Calculated properties

[r2SCAN with HSE06 band edges] Cu/In2AsP(110) contact (remark: this method failed a lab check: a barrier's change between two contacts on one III–V crystal; this method failed a lab check: a barrier's change between two nitrides or other such compounds on Si or Ge): E_c − E_F at the interface = -0.14 eV, E_F − E_v at the interface = 0.89 eV
[r2SCAN+rVV10 with HSE06 band edges] SnSe monolayer on a ZrSiTe electrode (remark: this method failed a lab check: a barrier's change between two contacts, against spectra): E_c − E_F at the interface = 1.369 eV, E_F − E_v at the interface = 0.176 eV
[r2SCAN with HSE06 band edges] TiGe2 on 4H-SiC(000-1) (remark: this method failed its lab check): E_c − E_F at the interface = 0.79 eV, E_F − E_v at the interface = 2.34 eV
[HSE06 hybrid DFT] Pt in place of Au at the interface of Au(001) on GaAs(001), 1.56×10¹⁴ per cm² (remark: an idealized interface; the same calculation in r2SCAN failed its lab check on Si and Ge): Schottky barrier height for electrons, φ_Bn = 0.89 eV, Schottky barrier height to p-type material, φ_Bp = 0.46 eV
[r2SCAN with HSE06 band edges] Mo3P/CdTe(001) contact (remark: this method failed its lab check): E_c − E_F at the interface = 0.63 eV, E_F − E_v at the interface = 0.61 eV
[r2SCAN+rVV10 with HSE06 band edges] Pnma PtSi(100) on F-43m GaSb(110) (remark: this method failed a lab check: a barrier's change between two metals on one substrate): E_c − E_F at the interface = 0.53 eV, E_F − E_v at the interface = 0.08 eV
[r2SCAN+rVV10 with HSE06 band edges] SnO monolayer on a CoSi2(111) electrode (remark: the sheet didn't stay whole; this method failed a lab check: a barrier's change between two contacts, against spectra): E_c − E_F at the interface = 1.504 eV, E_F − E_v at the interface = 2.484 eV
[r2SCAN+rVV10 with HSE06 band edges] Cu3Al(021)/InSe(0001) [P-6m2] stack (remark: this method failed a lab check: a barrier's change between two metals on one substrate): E_c − E_F at the interface = -0.09 eV, E_F − E_v at the interface = 1.19 eV
[r2SCAN with HSE06 band edges] ScPd/GaAs(001) contact (remark: this method failed its lab check): E_c − E_F at the interface = 0.34 eV, E_F − E_v at the interface = 0.88 eV
[r2SCAN with HSE06 band edges] YRh2/F-terminated diamond(001) contact (remark: this method failed its lab check): E_c − E_F at the interface = 0.85 eV, E_F − E_v at the interface = 4.45 eV
[r2SCAN+rVV10 with HSE06 band edges] LaCuO3(01-12)/t-HfO2(001) stack (remark: this method failed a lab check: a barrier's change between two metals on one substrate): E_c − E_F at the interface = 3.59 eV, E_F − E_v at the interface = 2.72 eV
[r2SCAN with HSE06 band edges] HfW2/Si(001) contact (remark: this method failed its lab check): E_c − E_F at the interface = 0.30 eV, E_F − E_v at the interface = 0.82 eV
[r2SCAN with HSE06 band edges] Er/GaP(001) contact (remark: this method failed a lab check: a barrier's change between two contacts on one III–V crystal; this method failed a lab check: a barrier's change between two nitrides or other such compounds on Si or Ge; 4f levels left out): E_c − E_F at the interface = 0.74 eV, E_F − E_v at the interface = 1.49 eV
[r2SCAN with HSE06 band edges] Ni2Si/F-terminated diamond(001) contact (remark: this method failed its lab check): E_c − E_F at the interface = 1.71 eV, E_F − E_v at the interface = 3.58 eV
[r2SCAN+rVV10 with HSE06 band edges] Pd(001) on a β-NaFeO2-structured LiGaO2(010) substrate: E_c − E_F at the interface = 2.13 eV
[r2SCAN+rVV10 with HSE06 band edges] P4/mcc NbTe4(100) on P63mc CdSe(10-10) (remark: this method failed a lab check: a barrier's change between two metals on one substrate): E_c − E_F at the interface = 0.39 eV, E_F − E_v at the interface = 1.07 eV
[r2SCAN with HSE06 band edges] TaSn2/SiGe(001) contact (remark: this method failed its lab check): E_c − E_F at the interface = 0.73 eV, E_F − E_v at the interface = 0.31 eV
[r2SCAN+rVV10 with HSE06 band edges] P-6m2 TaN(11-20) on R-3m B(10-11) (remark: this method failed a lab check: a barrier's change between two metals on one substrate): E_c − E_F at the interface = 1.32 eV, E_F − E_v at the interface = 0.74 eV
[r2SCAN with hybrid band edges] a-Be2La2O5/GaN insulator-semiconductor interface (remark: a learned potential made the glass; this method failed a lab check: barrier for electrons): conduction band offset (insulator relative to the semiconductor) = 1.857 eV
[r2SCAN+rVV10 with HSE06 band edges] P213 CoSi(100) on Fm-3m CoO(100) (remark: this method failed a lab check: a barrier's change between two metals on one substrate): E_c − E_F at the interface = 1.76 eV, E_F − E_v at the interface = 1.85 eV
[r2SCAN with HSE06 band edges] VSi2/BeTe(001) contact (remark: this method failed a lab check: a barrier's change between two contacts on one III–V crystal; this method failed a lab check: a barrier's change between two nitrides or other such compounds on Si or Ge): E_c − E_F at the interface = 1.65 eV, E_F − E_v at the interface = 0.76 eV
[r2SCAN with HSE06 band edges] NbB/InGaP2(001) contact (remark: this method failed its lab check): E_c − E_F at the interface = 0.85 eV, E_F − E_v at the interface = 0.88 eV
[r2SCAN+rVV10 with HSE06 band edges] I4/mmm In(110) on Fm-3m SrTe(100) (remark: this method failed a lab check: a barrier's change between two metals on one substrate): E_c − E_F at the interface = 1.03 eV, E_F − E_v at the interface = 1.17 eV
[r2SCAN meta-GGA] Bi segregated on the Si site at the C49-TiSi2(131)/Si(111) contact interface, 1.3×10¹⁴ cm⁻² (remark: an idealized interface; this method failed its lab check): Schottky barrier height for electrons, φ_Bn = 0.53 eV, Schottky barrier height to p-type material, φ_Bp = 0.25 eV